Simulation summary

[rev-vdW-DF2//r2SCAN+rVV10] clean InAs(110) surface, neutral Te atom on As's site, 1.57 nm² cell (remark: r2SCAN+rVV10 missed its lab check; may include the trapping of the dopant's carrier): segregation energy from the sixth atomic layer to the top atomic layer (negative if favourable) = -0.54 eV, segregation energy from the sixth atomic layer to the second atomic layer (negative if favourable) = -0.05 eV, segregation energy from the sixth atomic layer to the third atomic layer (negative if favourable) = -0.01 eV, segregation energy from the sixth atomic layer to the fourth atomic layer (negative if favourable) = 0.13 eV
[rev-vdW-DF2//r2SCAN+rVV10] clean InP(110) surface, neutral C atom on P's site, 1.47 nm² cell (remark: r2SCAN+rVV10 missed its lab check): segregation energy from the sixth atomic layer to the top atomic layer (negative if favourable) = 0.17 eV, segregation energy from the sixth atomic layer to the second atomic layer (negative if favourable) = -0.05 eV, segregation energy from the sixth atomic layer to the third atomic layer (negative if favourable) = 0.10 eV, segregation energy from the sixth atomic layer to the fourth atomic layer (negative if favourable) = -0.02 eV
[rev-vdW-DF2//r2SCAN+rVV10] clean GaAs(110), strained by +3.0% in its plane, neutral Sb atom on As's site, 1.44 nm² cell (remark: r2SCAN+rVV10 missed its lab check): segregation energy from the sixth atomic layer to the top atomic layer (negative if favourable) = -0.30 eV, segregation energy from the sixth atomic layer to the second atomic layer (negative if favourable) = -0.05 eV, segregation energy from the sixth atomic layer to the third atomic layer (negative if favourable) = -0.05 eV, segregation energy from the sixth atomic layer to the fourth atomic layer (negative if favourable) = -0.02 eV